Compound, Case, Functional, Remark, Result
N_O point defect close to the interface of amorphous Al2O3 on amorphous In3GaZn2O8, "0.1 Å from interface 1 in a-In3GaZn2O8, coordinated by 1 Al, 1 Ga and 1 In", hybrid DFT (HSE06), one site in one model; its depth differs with its charge; this method missed its lab check, "a_iso (14N, atom with the most spin, q = +2) 31.7 MHz"
N on O's site near the interface of amorphous HfO2 on amorphous In3GaZn2O8, "6.4 Å into the amorphous In3GaZn2O8 from interface 1, at a site bonded to 1 Ga + 2 In + 1 Zn", hybrid DFT (HSE06), one site in one model; its depth differs with its charge; this method missed its lab check, "a_iso (14N, atom with the most spin, q = +4) 44.5 MHz"
N_O point defect close to the interface of amorphous HfO2 on amorphous InGaZn4O7, "z = 0.2 Å into a-InGaZn4O7 (z = 0 at interface 2), bonding neighbors: 2 Hf, 1 Zn", hybrid DFT (HSE06), one site in one model; this method missed its lab check, "a_iso (14N, atom with the most spin, q = 0) 23.1 MHz"
"•N≡Si2Ga dangling bond with an added F, near the interface of Si3N4 on polar-face Al0.25Ga0.75N", 1.1 Å into amorphous Si3N4 from interface 1 (metal-polar Al0.25Ga0.75N(0001)/Si3N4), hybrid DFT (HSE06), one site in one model; the passivant doesn't stay bonded at the defect; the defect moves or rebonds away from this site; this method missed its lab check, "a_iso (14N, atom with the most spin, q = -1) 32.1 MHz"
sulfur vacancy with an added nitrogen atom near the interface of amorphous HfO2 deposited on monolayer WS2, "1.5 Å from interface 1, on the WS2 monolayer side", HSE06+D3(BJ), one site in one model; this method missed its lab check, "a_iso (14N, atom with the most spin, q = 0) 35.6 MHz"
"V_O–N complex near the a-SiO2/a-InGaZnO4 interface, model 2", "z = 1.2 Å into amorphous InGaZnO4, with z = 0 at interface 1", hybrid DFT (HSE06), one site in one model; the defect moves or rebonds away from this site; its depth differs with its charge; this method missed its lab check, "a_iso (14N, atom with the most spin, q = +4) 41.9 MHz"
a Ga vacancy near the interface of pseudomorphic Al0.25Ga0.75N on GaN(0001), "3.6 Å into the GaN from interface 1, the Ga face, (0001), of GaN against Al0.25Ga0.75N, at a site bonded to 4 N", hybrid DFT (HSE06), one site in one model; the defect moves or rebonds away from this site; this method missed its lab check, "a_iso (14N, atom with the most spin, q = +4) 62.2 MHz"
"near-interface V_Al, SiO2 on the polar faces of Al0.25Ga0.75N", "0.6 Å into the Al0.25Ga0.75N from interface 1, the metal face, (0001), of Al0.25Ga0.75N against SiO2, at a site bonded to 3 N + 1 O", hybrid DFT (HSE06), one site in one model; this method missed its lab check, "a_iso (14N, atom with the most spin, q = -1) 16.2 MHz"
O interstitial near the SiO2/Si3N4 interface, "distance to interface 2 = 1.4 Å, in a-Si3N4, CN(Si) = 2 at q = +2, CN(Si) = 2 at q = -2", hybrid DFT (HSE06), one site in one model; its depth differs with its charge; this method missed its lab check, "a_iso (14N, atom with the most spin, q = -1) 35.6 MHz"
N_O point defect close to the interface of amorphous HfO2 on amorphous InGa3Zn2O8, "z = 1.9 Å into a-HfO2 (z = 0 at interface 1), bonding neighbors: 3 Hf, 1 Zn", hybrid DFT (HSE06), one site in one model; this method missed its lab check, "a_iso (14N, atom with the most spin, q = +4) 41.6 MHz"
"N substituting for O, with H added, near the a-Al2O3/a-InGaZnO4 interface", "z = 2.5 Å into amorphous InGaZnO4, with z = 0 at interface 1", hybrid DFT (HSE06), one site in one model; the passivant doesn't stay bonded at the defect; this method missed its lab check, "a_iso (14N, atom with the most spin, q = +5) 43.4 MHz"